| Formula | Space group | System | Functional | Remark | Result | experiment |
|---|---|---|---|---|---|---|
| Hf₂Se₃ | #163 | - | DFT-PBEsol | - | density of electronic states g(E) within roughly 0.4 eV on either side of the Fermi level 0.399 states/eV per atom | - |
| FeSc₂SiSn | #12 | neutral native silicon interstitial, simulation box of 30 atoms | DFT-r2SCAN | - | density of electronic states g(E) within roughly 0.4 eV on either side of the Fermi level 0.591 states/eV per atom | - |
| Fe5O8 | C2/m | - | DFT-r2SCAN | - | density of electronic states g(E) within roughly 0.4 eV on either side of the Fermi level 0.261 states/eV per atom; spin polarization P close to the Fermi level -77.45 %; max. atomic spin moment m_s 4.045 μ_B | - |
| InPd₅Sb | #123 | zinc replacing palladium (12-fold site), 1 of 20 replaced | DFT-PBEsol | - | density of electronic states g(E) within roughly 0.4 eV on either side of the Fermi level 0.316 states/eV per atom | - |
| Ba₂GePt₆Sn | #12 | neutral native platinum interstitial, simulation box of 30 atoms | DFT-r2SCAN | - | density of electronic states g(E) within roughly 0.4 eV on either side of the Fermi level 0.355 states/eV per atom | - |
| AgAuBaGe₂ | #119 | neutral native gold interstitial, simulation box of 25 atoms | r2SCAN+SOC | - | density of electronic states g(E) within roughly 0.4 eV on either side of the Fermi level 0.343 states/eV per atom | - |
| columbium carbide | #187 | - | DFT-PBEsol | - | density of electronic states g(E) within roughly 0.4 eV on either side of the Fermi level 0.751 states/eV per atom; Voigt–Reuss–Hill shear modulus 107.5 GPa; modulus of elasticity (Hill average) 286.7 GPa; elastic stiffness coefficient c11 481.9 GPa; elastic stiffness coefficient c12 177.1 GPa; elastic stiffness coefficient c13 143.5 GPa | NbC (Fm-3m): shear modulus = 167 GPa (average shear modulus), Young's modulus = 580 GPa |
| Al₆CoCu₂Ir₃ | #25 | palladium replacing copper (14-fold site), 1 of 8 replaced | DFT-r2SCAN | - | density of electronic states g(E) within roughly 0.4 eV on either side of the Fermi level 0.301 states/eV per atom; spin polarization P close to the Fermi level -9.31 %; net μ_spin per cell 3.795 μ_B; max. atomic spin moment m_s 1.068 μ_B | - |
| GaMgPt₂ | #194 | neutral missing magnesium atom, simulation box of 32 atoms | DFT-HSE06 | - | density of electronic states g(E) within roughly 0.4 eV on either side of the Fermi level 0.326 states/eV per atom | - |
| CaZn2Si2 | I4/mmm | Al substituting for Si, 1 in 10 | BEEF-vdW | - | density of electronic states g(E) within roughly 0.4 eV on either side of the Fermi level 0.205 states/eV per atom | - |
| Pt₃S₄Se₄Ta | #156 | tellurium replacing sulfur (site 4 of 4), 1 of 12 replaced | HSE12s | - | density of electronic states g(E) within roughly 0.4 eV on either side of the Fermi level 0.157 states/eV per atom | - |
| Pt2InGa3 | Pn-3m | - | N12 | doubtful | density of electronic states g(E) within roughly 0.4 eV on either side of the Fermi level 0.363 states/eV per atom | - |
| Al₉Mg₅ | #166 | silicon replacing aluminum (site 1 of 3), 1 of 36 replaced | DFT (LDA) | - | density of electronic states g(E) within roughly 0.4 eV on either side of the Fermi level 0.403 states/eV per atom | - |
| Au2Cu3InSn6 | Cm | neutral Cu vacancy (next to 1 Au, 1 Cu and 6 Sn), 36-atom cell | r2SCAN+D3(BJ)+SOC | - | density of electronic states g(E) within roughly 0.4 eV on either side of the Fermi level 0.348 states/eV per atom | - |
| CTaTi | #160 | - | r2SCAN-L | - | density of electronic states g(E) within roughly 0.4 eV on either side of the Fermi level 0.655 states/eV per atom | - |
| La₃S₈Y₅ | #166 | - | DFT-r2SCAN | - | density of electronic states g(E) within roughly 0.4 eV on either side of the Fermi level 0.484 states/eV per atom | - |
| AsAuN₂Ti₄ | #187 | tin replacing arsenic, 1 of 4 replaced | DFT-r2SCAN | - | density of electronic states g(E) within roughly 0.4 eV on either side of the Fermi level 0.545 states/eV per atom | - |
| L21 Co₂GeMn | - | - | AM05 | - | density of electronic states g(E) within roughly 0.4 eV on either side of the Fermi level 0.434 states/eV per atom; spin polarization P close to the Fermi level 52.68 %; max. atomic spin moment m_s 2.976 μ_B | ordered moment = 3.6 μB (L21, for Mn) |
| InGa2NAs2 | Imm2 | Si substituting for Ga (next to 4 As), 25% Si | AM05 | - | density of electronic states g(E) within roughly 0.4 eV on either side of the Fermi level 0.192 states/eV per atom | - |
| Mo2V2S7Se | P3m1 | - | r2SCAN+D3(BJ) | - | density of electronic states g(E) within roughly 0.4 eV on either side of the Fermi level 0.170 states/eV per atom; spin polarization P close to the Fermi level -39.50 %; max. atomic spin moment m_s 1.073 μ_B | - |
| C₄MoTaZr₂ | #1 | titanium replacing tantalum, 1 of 4 replaced | DFT-r2SCAN | doubtful: the cells may differ in a second way, such as a distortion that only some of them made, so their differences needn't come from the stated change | density of electronic states g(E) within roughly 0.4 eV on either side of the Fermi level 0.320 states/eV per atom | - |
| molybdenum diphosphide | #36 | antimony replacing molybdenum, 1 of 12 replaced | DFT-r2SCAN | - | density of electronic states g(E) within roughly 0.4 eV on either side of the Fermi level 0.242 states/eV per atom | - |
| Au5Sn | R32 | Sb substituting for Au (next to 9 Au and 3 Sn), 1 in 20 | DFT-r2SCAN | doubtful: it relaxed to a cell whose proportions differ from the given one's by over 8% | density of electronic states g(E) within roughly 0.4 eV on either side of the Fermi level 0.289 states/eV per atom | - |
| Ba2Cu4SnSb3 | P-4m2 | neutral Sb vacancy (5-fold site), 30-atom cell | DFT-PBEsol | doubtful: this method may have relaxed the cell to another structure than the given one | density of electronic states g(E) within roughly 0.4 eV on either side of the Fermi level 0.393 states/eV per atom | - |
| Al₃Ca₂Pt | #166 | - | HSE12s | - | density of electronic states g(E) within roughly 0.4 eV on either side of the Fermi level 0.378 states/eV per atom; Voigt–Reuss–Hill shear modulus 54.68 GPa; modulus of elasticity (Hill average) 133.2 GPa; elastic stiffness coefficient c11 148.5 GPa; elastic stiffness coefficient c12 41.33 GPa; elastic stiffness coefficient c13 40.97 GPa | - |
| Fe₃Ni₇PdPt | #25 | - | DFT-PBEsol | - | density of electronic states g(E) within roughly 0.4 eV on either side of the Fermi level 0.911 states/eV per atom; spin polarization P close to the Fermi level -58.24 %; max. atomic spin moment m_s 3.024 μ_B | - |
| MgNi₂P₂ | #139 | iron replacing nickel, 1 of 10 replaced | DFT-HSE06 | - | density of electronic states g(E) within roughly 0.4 eV on either side of the Fermi level 0.298 states/eV per atom | - |
| La2BiO2 | I4/mmm | Mg substituting for Bi, 20% Mg | DFT-HSE06 | - | density of electronic states g(E) within roughly 0.4 eV on either side of the Fermi level 0.184 states/eV per atom | - |
| CuMnTe₂ | #115 | neutral copper antisite on the manganese site, simulation box of 32 atoms | optPBE-vdW | - | density of electronic states g(E) within roughly 0.4 eV on either side of the Fermi level 0.544 states/eV per atom; spin polarization P close to the Fermi level 49.41 %; net μ_spin per cell 26.01 μ_B; max. atomic spin moment m_s 3.908 μ_B | - |
| In₂NSc₆ | #225 | neutral hydrogen in an interstitial position, simulation box of 36 atoms | HSEsol | - | density of electronic states g(E) within roughly 0.4 eV on either side of the Fermi level 0.719 states/eV per atom | - |
| Ni₂YZn₃ | #191 | - | r2SCAN+SOC | - | density of electronic states g(E) within roughly 0.4 eV on either side of the Fermi level 0.568 states/eV per atom | - |
| Ca₂Ir₄P₃Zn | #115 | neutral missing iridium atom (site 3 of 3), simulation box of 30 atoms | HISS | - | density of electronic states g(E) within roughly 0.4 eV on either side of the Fermi level 0.244 states/eV per atom | - |